First-principles data

HSE gives an As vacancy in the interfacial region of pseudomorphic In0.5Al0.5As on In0.5Ga0.5As(001) (3.7 Å from interface 1 on the In0.5Ga0.5As side, at a site with 2 Ga and 2 In nearest neighbours) (remark: one site in one model; one charge is only metastable; the defect moves or rebonds away from this site; not converged with the cell's size; this method missed its lab check) a vertical CTL from q = -2 to q = -3 with respect to the In0.5Ga0.5As VBM of 1.23 eV, a lattice relaxation energy following the vertical -2 → -3 transition of 0.24 eV, a vertical CTL from q = -3 to q = -2 with respect to the In0.5Ga0.5As VBM of 0.77 eV, a lattice relaxation energy following the vertical -3 → -2 transition of 0.22 eV and a ΔQ (-2/-3) of 5.6 amu^½ Å. HSE predicts that a Si vacancy near the interface in a HfO2/SiO2/Si(001) stack (Si region, 7.2 Å from its upper (001) boundary with SiO2 (interface no. 1), 4 Si in the site's first coordination shell) (remark: one site in one model; the defect moves or rebonds away from this site; this method missed its lab check) has a Fermi energy relative to the Si VBM at which charge states -1 and -2 are equally stable of 0.95 eV, a thermodynamic transition level (-1/-2), energy below the conduction band minimum of Si of 0.18 eV, a thermodynamic transition level ε(-1/-2) relative to the valence band maximum of amorphous SiO2 of 4.92 eV, a thermodynamic transition level (-1/-2), energy below the conduction band minimum of amorphous SiO2 of 2.55 eV, a thermodynamic transition level ε(-1/-2) relative to the valence band maximum of amorphous HfO2 of 4.16 eV and a thermodynamic transition level (-1/-2), energy below the conduction band minimum of amorphous HfO2 of 1.39 eV.